DFT (r2SCAN) run on NaAcCd2O4 (I4/mmm) finished: cadmium 4d occupation number per atom = 9.9, DOS-weighted average of E − E_VBM over occupied Cd 4d states = -7.43 eV, actinium 6d occupation number per atom = 1.4, DOS-weighted average of E − E_VBM over occupied Ac 6d states = -2.82 eV, actinium 5f occupation number per atom = 0.6, DOS-weighted average of E − E_VBM over occupied Ac 5f states = -2.01 eV
DFT (r2SCAN) run on Au₅Ge (Cmmm, No. 65) finished: E_f = 0.09 eV per atom
r²SCAN+U run on Sr₃LaV₂O₈ (Amm2, No. 38) finished: elastic stiffness constant C11 = 252 GPa, elastic stiffness constant C12 = 86.5 GPa, elastic stiffness constant C13 = 90.3 GPa, elastic stiffness constant C22 = 255 GPa, elastic stiffness constant C23 = 88.1 GPa, elastic stiffness constant C33 = 257 GPa
DFT (r2SCAN) run on KTlRhF₆ (P312, No. 149) finished: rhodium 4d occupation number per atom = 6.8, DOS-weighted average of E − E_VBM over occupied Rh 4d states = -2.74 eV, fluorine 2p occupation number per atom = 5.6, DOS-weighted average of E − E_VBM over occupied F 2p states = -4.06 eV
r²SCAN+rVV10 run on CaCuCl₃ (C2/c, No. 15) finished: E_hull = 43 meV atom⁻¹, cohesive energy per atom = 3.95 eV per atom, density ρ = 2.93 g/cm^3
DFT (r2SCAN) run on Y2Rh2Si3 (Cmcm) finished: average QTAIM atomic volume of Y = 14.5 Å³, average QTAIM atomic volume of Rh = 19.3 Å³, average QTAIM atomic volume of Si = 18.4 Å³
r²SCAN+rVV10 shifted to the HSE06 gap run on C₉H₁₃Cl₂N₃O₄PtS (P1̄, No. 2) finished: calculated absorption onset energy minus bandgap = 0.01 eV, photon energy hν at the 10 per micron onset of direct absorption = 2.82 eV, 589 nm absorption coefficient due to k-conserving transitions = 0.00 per μm, ideal PCE at 0.5 μm absorber thickness (direct transitions only) = 7.6 %
r²SCAN+rVV10 run on Na₂SeI₆ (R3̄, No. 148) finished: electron effective mass m* = 1.60 mₑ
r²SCAN+U run on BaMo₂O₂(P₂O₇)₂ (P2₁/c, No. 14) finished: K/G = 1.71, longitudinal sound velocity = 5.67 km s⁻¹, transverse elastic wave velocity v_t = 3.25 km s⁻¹, average acoustic velocity = 3.61 km s⁻¹, Debye temperature (Θ_D) = 454 K, lower limit of lattice thermal conductivity = 1.2 W/(m·K)
DFT (r2SCAN) run on LaPdSi2 (Cmcm) finished: average La Bader charge = 1.53 e, average Pd Bader charge = -1.16 e, average Si Bader charge = -0.19 e
DFT (r2SCAN) run on LiAgMgF₄ (Imma, No. 74) finished: energy separation ΔE to the next valence band = 0.06 eV
r²SCAN+rVV10 run on In₂Sn₂Bi₃ (Cmmm, No. 65) finished: bare plasma frequency ω_pl = 7.78 eV, root-mean-square Fermi velocity = 11.5 ×10⁵ m/s, electrical resistivity times electron MFP = 9.91 ×10⁻¹⁶ Ω m², minimum unscreened plasma frequency = 7.50 eV, maximum plasma energy ħω_p = 8.19 eV, ρλ along the most favorable axis = 9.25 ×10⁻¹⁶ Ω m²
DFT (r2SCAN) run on Cu3SiS4 (Pmn21) finished: silicon electric field gradient (V_zz) = -0.21 ×10²¹ V/m², asymmetry parameter of the electric field gradient at Si = 0.27
DFT (r2SCAN) run on Ca₃AgIn₂ (Cmmm, No. 65) finished: ratio of absorption cross-section to particle volume for a small sphere suspended in water at wavelengths of 400 to 700 nm = 29 μm²/μm³, ratio of absorption cross-section to particle volume for a small sphere suspended in water at wavelengths of 700 to 1350 nm = 6.1 μm²/μm³
r²SCAN+rVV10 run on SrSn₂GeBr₈ (P2/m, No. 10) finished: calculated VBM–CBM gap = 2.06 eV
DFT (r2SCAN) run on ScAgGe (P6̄m2, No. 187) finished: average volume per atom = 18.8 A^3/atom
DFT (r2SCAN) run on Ti₂Co₃Zn₂ (R3̄m, No. 166) finished: average Ti Bader charge = 1.34 e, average Co Bader charge = -0.84 e, average Zn Bader charge = -0.08 e
r²SCAN+U+rVV10 run on K₂NaFeCl₆ (Fm3̄m, No. 225) finished: magnetization M = 0.00 Bohr magnetons per atom
r²SCAN+rVV10 run on Rb₃U₃SnSe₈ (R3̄m, No. 166) finished: average QTAIM atomic volume of Rb = 29.5 Å³, average QTAIM atomic volume of U = 21.7 Å³, average QTAIM atomic volume of Sn = 24.0 Å³, average QTAIM atomic volume of Se = 38.2 Å³
DFT (r2SCAN) run on YPt₉Sn₂ (P4/mmm, No. 123) finished: shear modulus μ = 66.8 GPa, elastic modulus = 181 GPa, Poisson's coefficient ν = 0.36, density ρ = 17.4 g/cm^3, K = 208 GPa, elastic anisotropy index Aᵁ = 0.35
DFT (r2SCAN) run on Sn2IF3 (C2221) finished: energy separation ΔE to the next valence band = 0.16 eV
DFT (r2SCAN) run on CuIrS₄ (P2₁/c, No. 14) finished: E_f = -0.34 eV per atom
r²SCAN+U run on Ba₆Co₇F₂₆ (Cm, No. 8) finished: E_hull = 2 meV atom⁻¹, density ρ = 5.19 g/cm^3
DFT (r2SCAN) run on YCoGe (Pnma, No. 62) finished: bare plasma frequency ω_pl = 1.64 eV, root-mean-square Fermi velocity = 2.01 ×10⁵ m/s, electrical resistivity times electron MFP = 41.6 ×10⁻¹⁶ Ω m², minimum unscreened plasma frequency = 1.34 eV, maximum plasma energy ħω_p = 2.00 eV, ρλ along the most favorable axis = 31.5 ×10⁻¹⁶ Ω m²
r²SCAN+rVV10 run on Rb₃La₃PuS₈ (R3̄m, No. 166) finished: effective hole mass parallel to the ab plane = 1.5 mₑ, effective hole mass along the crystallographic c axis = 12 mₑ
DFT (r2SCAN) run on Y₃S₄ (Cmmm, No. 65) finished: yttrium 4d occupation number per atom = 1.9, sulfur 3p occupation number per atom = 4.7, occupied S 3p band center relative to the Fermi level = -4.37 eV
DFT (r2SCAN) run on La₂SnSi₂ (P4/mbm, No. 127) finished: avg. Im ε_inter for λ from 800 to 2500 nm = 37
DFT (r2SCAN) run on Sc₂GaSi (Amm2, No. 38) finished: average QTAIM atomic volume of Sc = 12.2 Å³, average QTAIM atomic volume of Ga = 24.9 Å³, average QTAIM atomic volume of Si = 26.7 Å³
DFT (r2SCAN) run on Mg₂Ti₃O₈ (C2/m, No. 12) finished: compression modulus = 156 GPa
DFT (r2SCAN) run on Zr₄P₃S (R3̄m, No. 166) finished: ε_2 at 3 eV excluding the intraband (Drude) term = 9.0, ε_2 at 5 eV excluding the intraband (Drude) term = 8.6
DFT (r2SCAN) run on Zr8Sn (I4/mmm) finished: width of the energy range where the principal components of Re ε differ in sign = 0.00 eV, avg. Im ε_inter for λ from 800 to 2500 nm = 59
r²SCAN+rVV10 run on PdPt₃In₂Te₆ (P3̄m1, No. 164) finished: palladium 4d occupation number per atom = 9.1, occupied Pd 4d band center relative to the Fermi level = -3.70 eV, platinum 5d occupation number per atom = 8.9, occupied Pt 5d band center relative to the Fermi level = -4.08 eV, indium 5s occupation number per atom = 1.5, occupied In 5s band center relative to the Fermi level = -5.09 eV